monoclinic AuAl in P21/m, #11, J ∥ [1-10] on (111), single crystal, Fuchs-Sondheimer-type diffuse surfaces with p = 0 by r2SCAN + a Boltzmann size-effect model (remark: not checked against measurements; its bulk resistivity comes from a calculation that missed its lab check) → 295 K resistivity of a square nanowire, 5 nm × 5 nm cross-section 57.1 micro-ohm cm, 295 K resistivity of a square nanowire, 10 nm × 10 nm cross-section 36.7 micro-ohm cm, 295 K resistivity of a square nanowire, 20 nm × 20 nm cross-section 26.6 micro-ohm cm
ZnInGaO4 in R3m, W on Zn's site, ordered model, charge +4 by r2SCAN → on-site force constant of W along the softest direction 46.2 eV/Å², W self-force constant in the principal direction of intermediate stiffness 64.0 eV/Å², on-site IFC of W (stiffest axis) 64.0 eV/Å²
hydroxylated monoclinic HfO2(-111) surface (2.3 terminal OH/nm², 2.3 bridging OH/nm²), surface Hf atom (bonded to 6 O, and to O of the adsorbate; 1.8 Å below the adsorbate-free surface's top heavy atom; one of 2 alike) beside reacted hexafluoroacetylacetone (enol) (split into C5HF6O2 (on Hf) and H (on O)), surface coverage 0.76 nm⁻² by HSE06 ΔSCF on r2SCAN+rVV10 geometries (remark: its lab check passed, but had no case like this; its calibration, in a metal, may not carry over; other products may be lower; less sure for a transition metal in a compound) → binding energy Eb of the hafnium 4f7/2 level with respect to the vacuum level of the surface without adsorbates (calibrated to one measured line) 21.47 eV
(0001) surface of β-Si3N4 terminated by NH2 (6.0 nm⁻²) and NH (6.0 nm⁻²), etch step (*N)SnF3 + H2O(g) → *NH + SnF3(OH)(g) (H2O breaking the last Sn-N back bond; once the site has reacted with 2 HF; Sn in place of the reacting Si atom; the site also has a dative bond to *NH; the site also has a dative bond to *NH2), 1.50 nm² supercell by HSE06-D3(BJ)//r2SCAN+rVV10 (remark: not checked against measurements) → pre-reaction adsorption energy (negative = favorable) -0.53 eV, ΔE (separated reactants → separated products) 1.66 eV, overall reaction energy at the best site identified (reactants and products both separated) 1.51 eV, reaction energy ΔEr (free reactants to adsorbed products, desorption excluded) -0.83 eV, energy required to desorb the volatile reaction product 2.48 eV
Ge, Zn in an interstitial position, charge state q = 0 by r2SCAN (remark: sensitive to a small gap between the defect's levels) → Zn–Ge stretching force constant for the 4 nearest Ge neighbors 3.3 eV/Å², bond-stretching force constant k between Zn and its 5th through 10th closest Ge atoms 1.3 eV/Å²
freestanding ZrO2 membrane with (111) faces and 8 cation layers, derived from the polar oIII polymorph (Pca2_1), P ∥ c, OH⁻(ads) on the P+ face and H⁺(ads) on the P− face, 1 of each per 46 Å² cell by one-shot HSE06 on r2SCAN+rVV10 orbitals and geometries (remark: not checked against measurements; sensitive to the arrangement of H) → IE shift vs. bare film (from bulk Ev, avg. of both faces) -0.76 eV
(2×2)-O/Ru(0001) (0.25 ML, hcp hollow), surface Ru atom (bonded to 9 Ru, and to O of the adsorbate; 1.2 Å below the adsorbate-free surface's top heavy atom) beside intact adsorbed CO2, surface coverage 0.99 nm⁻² by r2SCAN+rVV10 → shortest Ru–Ru bond 2.57 Å, length of the longest ruthenium–ruthenium bond 2.71 Å, ruthenium–oxygen bond distance to the adsorbate 2.40 Å
the gas-phase ion-pair formation e⁻ + WO2(OiPr)2 → WO2(OiPr)⁻ + OiPr⁺ (rearranged) + e⁻ by B2GP-PLYP-D3(BJ)//ωB97X-D3(BJ) (remark: not checked against measurements) → Eth (thermochemical, 0 K) 8.59 eV
cleavage of the HSCH–H bond in gas-phase CH2SH, parent molecule: sulfanylmethyl radical by CCSD(T)//ωB97X-D3(BJ) (remark: not checked against measurements) → bond strength (BDE, 0 K) 3.70 eV
gas-phase reaction TaF5(AsH3) → TaF5 + AsH3 by a collision-limit estimate on ωB97M-V//PBE0-D3(BJ) (remark: not checked against measurements) → log₁₀ of the upper-bound high-pressure-limit rate coefficient in s⁻¹ at 200 °C 12.8
aqueous half-reaction [RuF5(H2O)]⁻ + e⁻ ⇌ [RuF5(H2O)]²⁻ by r2SCAN-D4/SMD//B3LYP-D4 with 12 explicit outer waters (remark: the method's mean absolute error on like measurements is 0.30 V) → standard electrode potential vs SHE 0.10 V
orthorhombic Hf0.5Zr0.5O2 between W(001) electrodes with 6.0 more O per nm², W atom (bonded to 1 O at 2.09 Å and 10 W at 2.73 to 3.23 Å; bonded to the added O; 3.1 Å into the electrode from the electrode's outer plane that the polarization points towards) at interstitial O (3.0 Å into the electrode from the electrode's outer plane that the polarization points towards) in a stack by LAK ΔSCF on r2SCAN geometries (remark: atoms' shifts narrowly missed their lab check; one small model of the interface; the stack has a lower, rebuilt form) → change in the same atom's W 4f binding energy on introducing the defect 0.34 eV
amorphous oxide with a metal composition of In:Ga:Zn = 1:3:6, Zn atom (bonded to 6 O; to 4 O without the defect; 2.48 Å from the defect) at interstitial H (charge +1; as a hydroxyl; nearest metals Ga at 2.3 Å, Zn at 2.5 Å, In at 2.6 Å, In at 2.9 Å and Ga at 2.9 Å) by HSE06 on r2SCAN geometries (remark: such values missed their lab check; a learned potential made the glass) → ⁶⁷Zn NQCC (C_Q) -27.9 MHz
surface reaction Ta(NH)Cl(a) → TaNCl(a) + H(a) on the N termination of ε-TaN(10-11) by rev-vdW-DF2 (remark: this method puts whole depositions too far uphill) → reaction energy with each species adsorbed separately -0.71 eV
rutile TiO2 with 1 Sn for Ti in 8 formula units, (110) film clamped to the lattice of MoO2, space group Cm, the ideal rutile cell's axes a ≤ b by LDA (remark: not checked against measurements) → unit cell parameter a 4.734 Å, unit-cell dimension b 4.734 Å, cell parameter along the c axis 2.758 Å, cell volume per formula unit 30.89 Å³, max(abs(α − 90°), abs(β − 90°), abs(γ − 90°)) 1.9 degrees
SiCl2(CH3)2(ads) → SiCl2CH3(ads) + CH3(ads) on W(110) by RPBE//rev-vdW-DF2 (remark: not checked against measurements) → reaction energy with each species adsorbed separately -1.21 eV